| Crystal | Symmetry | Method | Mixing enthalpy with respect to P-1 VS$_2$N$_3$Cl$_2$ and P-1 VSe$_2$N$_3$Cl$_2$ [meV/atom] |
|---|---|---|---|
| Cl4 N6 S3 Se1 V2 | #1 | rev-vdW-DF2 | -2.591 |